{"compound": "rhombohedral Zr2Ir3Al2", "space_group": "R-3m, rhombohedral", "method": "PET-OMat-S (machine-learned potential)", "cell volume per atom [Å^3/atom]": 18}
{"compound": "tetragonal Ag2ZnSiTe4", "space_group": "I-4, tetragonal", "method": "r2SCAN+rVV10", "hole conductivity effective mass (directional harmonic mean) [m0]": 0.236}
{"compound": "orthorhombic Sc3Ir3Co3AlIn2", "space_group": "Imm2, orthorhombic", "method": "DFT (PBEsol)", "longitudinal wave velocity of the polycrystalline aggregate [km s⁻¹]": 5.181, "speed of sound (shear waves, polycrystal) [km s⁻¹]": 2.789, "elastic Debye temperature θD [K]": 376.6}
{"compound": "Pb2HgZn3Te6", "space_group": "P3m1", "method": "DFT (PBEsol)", "average electron effective mass [m0]": 0.50}
{"compound": "Ruddlesden-Popper Ba2SnO4", "space_group": "I4/mmm", "system": "+1.5% shear strain between [001] and [100]", "method": "DFT-LDA", "remark": "without LO-TO splitting", "highest-frequency Γ mode without LO–TO splitting [cm-1]": 646}
{"compound": "IrPdCuGa", "space_group": "F-43m", "method": "HSE06 hybrid DFT", "elastic stiffness constant C44 [GPa]": 107.8, "νH": 0.334, "longitudinal wave velocity of the polycrystalline aggregate [km s⁻¹]": 4.836, "speed of sound (shear waves, polycrystal) [km s⁻¹]": 2.417, "elastic Debye temperature θD [K]": 339.1}
{"compound": "tetragonal Pb3ZnSe4", "space_group": "I-42m, tetragonal", "method": "HSE06 hybrid DFT", "formation energy per atom [eV atom⁻¹]": -0.5}
{"compound": "tetragonal BaHfN2", "space_group": "I-42d, tetragonal", "method": "DFT (PBEsol)", "elastic Debye temperature θD [K]": 251.6}
{"compound": "rhombohedral ZnHg3S2Te2", "space_group": "R3m, rhombohedral", "method": "PET-MAD-S 1.6 (machine-learned potential)", "elastic stiffness constant C44 [GPa]": 12.19, "νH": 0.352, "longitudinal wave velocity of the polycrystalline aggregate [km s⁻¹]": 3.081, "speed of sound (shear waves, polycrystal) [km s⁻¹]": 1.473, "elastic Debye temperature θD [K]": 160.6}
{"compound": "tetragonal Li2CdSnS4", "space_group": "I-42m, tetragonal", "method": "DFT (PBEsol)", "formation energy per atom [eV atom⁻¹]": -0.9}
{"compound": "tetragonal Ba2ZrS2Se2", "space_group": "I4/mmm, tetragonal", "method": "TASK", "remark": "doubtful", "average electron effective mass [m0]": 0.31}
{"compound": "tetragonal Sc2Zn", "space_group": "I4/mmm, tetragonal", "method": "r2SCAN meta-GGA", "basal-plane resistivity due to electron-phonon scattering at room temperature [μΩ cm]": 79.50, "c-axis electron-phonon resistivity at room temperature [μΩ cm]": 53.46, "λep": 0.407, "electron MFP at room temperature [nm]": 2.900}
{"compound": "orthorhombic Rb2K3NaO2Te", "space_group": "Pmm2, orthorhombic", "method": "r2SCAN+D4", "remark": "doubtful", "mean clamped-ion dielectric constant": 3.318, "mean long-wavelength refractive index": 1.822}
{"compound": "trigonal Pt2ZrS3Se3", "space_group": "P3m1, trigonal", "system": "at 2 GPa", "method": "optB86b-vdW", "density of electronic states g(E) within roughly 0.2 eV on either side of the Fermi level [states/eV per atom]": 0.135}
{"compound": "tetragonal Y2LaInO", "space_group": "P4/mmm, tetragonal", "system": "on the lattice of Y2ScInO", "method": "r2SCAN meta-GGA", "resistivity ρ at 300 K [μΩ cm]": 31}
{"compound": "hexagonal ZrTiNSe", "space_group": "P-6m2, hexagonal", "method": "WC", "density of electronic states g(E) within roughly 0.2 eV on either side of the Fermi level [states/eV per atom]": 0.427}
{"compound": "rhombohedral B2PBi", "space_group": "R3m, rhombohedral", "method": "PET-OMAD-S (machine-learned potential)", "formation energy per atom [eV atom⁻¹]": 0.4}
{"compound": "famatinite Cu3SbS4", "space_group": "I-42m, tetragonal", "system": "-2% uniaxial strain along [100]", "method": "DFT (PBEsol)", "wavenumber of the lowest-lying optical phonon at the Brillouin zone centre (negative if imaginary) [cm-1]": 73.95}
{"compound": "tetragonal NaLiTeO4", "space_group": "I-4, tetragonal", "method": "DFT (PBEsol)", "remark": "without LO-TO splitting", "highest-frequency Γ mode without LO–TO splitting [cm-1]": 769}
{"compound": "rhombohedral Ta2V3W", "space_group": "R-3m, rhombohedral", "method": "DFT-LDA", "density of electronic states g(E) within roughly 0.2 eV on either side of the Fermi level [states/eV per atom]": 0.557}
{"compound": "orthorhombic Hf2Nb2CN", "space_group": "Cmmm, orthorhombic", "method": "PET-OMAD-S (machine-learned potential)", "wavenumber of the lowest-lying optical phonon at the Brillouin zone centre (negative if imaginary) [cm-1]": 59.14}
{"compound": "tetragonal Ti2CoNi3Al6", "space_group": "I4mm, tetragonal", "method": "DFT (PBEsol)", "B0 [GPa]": 151}
{"compound": "Ge3C", "space_group": "R3m", "system": "-1.5% uniaxial strain along [11-20]", "method": "DFT (PBEsol)", "λep": 0.363, "electron MFP at room temperature [nm]": 7.065}
{"compound": "monoclinic Cs2BaCaZnSe4", "space_group": "Cm, monoclinic", "method": "PET-OMAD-S (machine-learned potential)", "B0 [GPa]": 17}
{"compound": "tetragonal Pb2BiNbO6", "space_group": "P4/mmm, tetragonal", "method": "r2SCAN meta-GGA", "cell volume per atom [Å^3/atom]": 15}
{"compound": "rhombohedral GeBiTe3", "space_group": "R-3, rhombohedral", "method": "HSE06+D3(BJ)", "average electron effective mass [m0]": 0.11}
{"compound": "cubic HfAuCuIn", "space_group": "F-43m, cubic", "method": "r2SCAN+rVV10", "density of electronic states g(E) within roughly 0.2 eV on either side of the Fermi level [states/eV per atom]": 0.310, "average band velocity magnitude at EF [10⁵ m/s]": 7.660}
{"compound": "monoclinic KRbSrZn2Se4", "space_group": "Cm, monoclinic", "method": "r2SCAN meta-GGA", "computed minimum direct band gap [eV]": 2.208}
{"compound": "monoclinic Sc3HfTi2P6", "space_group": "C2/m, monoclinic", "method": "DFT (PBEsol)", "wavenumber of the lowest-lying optical phonon at the Brillouin zone centre (negative if imaginary) [cm-1]": 115.5}
{"compound": "rhombohedral RbCrS2", "space_group": "R3m, rhombohedral", "system": "+1% biaxial strain in the (10-10) plane", "method": "PBEsol0", "net magnetic moment μ [μB per atom]": 0.8}
{"compound": "trigonal CsScSe2", "space_group": "P-3m1, trigonal", "method": "PET-OMAD-S (machine-learned potential)", "remark": "without LO-TO splitting", "highest-frequency Γ mode without LO–TO splitting [cm-1]": 272}
{"compound": "AuAg2Zn", "space_group": "C2/m", "method": "r2SCAN meta-GGA", "cell volume per atom [Å^3/atom]": 17}